Computed values

Crystal & Symmetry & System & Method & Remark & Result \\
\hline
MgGa$_2$GeN$_4$ & No. 121 & point defect Ag$_{\mathrm{i}}$ & r²SCAN, against HSE06's band edges & - & depth of the deepest CTL from the closest band edge 0.74 eV \\
YAl2N3 & Cmc21 & interstitial Zn & r²SCAN, against HSE06's band edges & - & depth of the deepest CTL from the closest band edge 0.75 eV \\
Mg$_2$CdSeS$_2$ & No. 36 & point defect H$_{\mathrm{i}}$ & r²SCAN+rVV10, against HSE06's band edges & - & depth of the deepest CTL from the closest band edge 1.19 eV; E$_C$ − E$_D$ 1.19 eV; acceptor energy level E$_A$ measured from the top of the valence band 2.25 eV; H⁺ interstitial formation energy at the valence band edge -0.03 eV \\
Cd2SnGeAs4 & I-4 & interstitial Fe & r²SCAN+rVV10, against HSE06's band edges & - & depth of the deepest CTL from the closest band edge 0.18 eV \\
ordered InAs$_{0.75}$P$_{0.25}$ & No. 25 & point defect Al$_{\mathrm{i}}$ & r²SCAN+rVV10, against HSE06's band edges & - & depth of the deepest CTL from the closest band edge 0.07 eV \\
C6N4S2Cl2 & P21/c & P on S's site & r²SCAN+rVV10, against HSE06's band edges & - & depth of the deepest CTL from the closest band edge 0.20 eV; dopant acceptor level above the VBM 1.45 eV \\
Bi$_3$O$_2$Se$_3$ & No. 139 & point defect C$_{\mathrm{i}}$ & r²SCAN+rVV10, against HSE06's band edges & - & depth of the deepest CTL from the closest band edge 0.17 eV \\
β-As2Te3 & R-3m & interstitial H & r²SCAN+rVV10, against HSE06's band edges & relaxed again to a volume 9% larger than its try's & depth of the deepest CTL from the closest band edge 0.13 eV; E$_C$ − E$_D$ 0.13 eV; acceptor energy level E$_A$ measured from the top of the valence band 0.39 eV; H⁺ interstitial formation energy at the valence band edge 1.17 eV \\
tetragonal BaTiO3 & P4mm & Cu on Ti's site & r²SCAN, against HSE06's band edges & - & depth of the deepest CTL from the closest band edge 1.17 eV \\
BiNbO4 & P-1 & interstitial Ta & r²SCAN, against HSE06's band edges & - & depth of the deepest CTL from the closest band edge 1.23 eV \\
Ra$_3$Sn$_2$S$_7$ & No. 14 & point defect K$_{\mathrm{Ra}}$ & r²SCAN+rVV10, against HSE06's band edges & - & depth of the deepest CTL from the closest band edge 0.76 eV; E$_C$ − E$_D$ 2.43 eV; acceptor energy level E$_A$ measured from the top of the valence band 0.76 eV \\
ordered Mg$_{0.5}$Zn$_{0.5}$Te & No. 115 & point defect Sb$_{\mathrm{Te}}$ & r²SCAN+rVV10, against HSE06's band edges & - & depth of the deepest CTL from the closest band edge 0.89 eV; E$_C$ − E$_D$ 2.44 eV; dopant acceptor level above the VBM 0.89 eV \\
MgHg2Cd2Te5 & I-4m2 & interstitial H & r²SCAN+rVV10, against HSE06's band edges & - & depth of the deepest CTL from the closest band edge 0.12 eV; E$_C$ − E$_D$ 0.12 eV; acceptor energy level E$_A$ measured from the top of the valence band 0.93 eV; H⁺ interstitial formation energy at the valence band edge 0.90 eV \\
Sr$_7$W$_4$O$_{19}$ & No. 12 & point defect P$_{\mathrm{i}}$ & r²SCAN, against HSE06's band edges & - & depth of the deepest CTL from the closest band edge 1.94 eV \\
Zn$_2$Ge$_3$O$_8$ & No. 212 & point defect Ga$_{\mathrm{Ge}}$ & r²SCAN, against HSE06's band edges & - & depth of the deepest CTL from the closest band edge 1.48 eV; dopant acceptor level above the VBM 1.48 eV \\
diindium pentatelluride(I) & - & point defect Al$_{\mathrm{i}}$ & r²SCAN+rVV10, against HSE06's band edges & - & depth of the deepest CTL from the closest band edge 0.66 eV \\